Simulation summary

CdGaCrF5 [Pmmm, #47], transition: Néel
functional: r2SCAN+U fit to orders, mean field
mean-field Néel temperature T_N from energy mapping: 111 K

KTlNi2Cl6 [Fm-3m, #225], transition: Néel
functional: r2SCAN+rVV10 fit to orders, mean field
mean-field Néel temperature T_N from energy mapping: 848 K

CoF2 [P42/mnm]
functional: r2SCAN+rVV10 fit to orders, mean field
mean-field Néel temperature T_N from energy mapping: 48 K

KMn2O4 [P2_1/m, #11], transition: Néel
functional: r2SCAN+U fit to orders, mean field
mean-field Néel temperature T_N from energy mapping: 187 K

hexagonal MnTe, transition: Néel
functional: r2SCAN+rVV10 fit to orders, mean field
mean-field Néel temperature T_N from energy mapping: 553 K

Fe2S3 [R-3c, #167], transition: Néel
functional: r2SCAN fit to orders, mean field
mean-field Néel temperature T_N from energy mapping: 1667 K

VCl2 [Pnn2, #34], transition: Néel
functional: r2SCAN+U+rVV10 fit to orders, mean field
mean-field Néel temperature T_N from energy mapping: 541 K

Pb2VTcO6 [P4/nbm, #125], transition: Néel
functional: r2SCAN+U fit to orders
mean-field Néel temperature T_N from energy mapping: 1338 K
paramagnetic Curie temperature θ_p by total-energy mapping of magnetic orders: -1270 K

KMnBr3 [I4/mcm], transition: Néel
functional: r2SCAN+U+rVV10 fit to orders, mean field
mean-field Néel temperature T_N from energy mapping: 106 K

Rb2MnCl4 [I4/mmm, #139]
functional: r2SCAN+U+rVV10 fit to orders, mean field
mean-field Néel temperature T_N from energy mapping: 123 K

FeTaO4 [I4_1md, #109], transition: Néel
functional: r2SCAN+U fit to orders
mean-field Néel temperature T_N from energy mapping: 312 K
paramagnetic Curie temperature θ_p by total-energy mapping of magnetic orders: -415 K
magnon bandwidth from energy mapping: 34 meV
magnon velocity v_m by energy-mapping analysis: 10.5 km s⁻¹
measured: FeTaO4 (P42/mnm): Curie-Weiss temperature -456 K

CoF3 [C222_1, #20], transition: Néel
functional: r2SCAN+U fit to orders, mean field
mean-field Néel temperature T_N from energy mapping: 435 K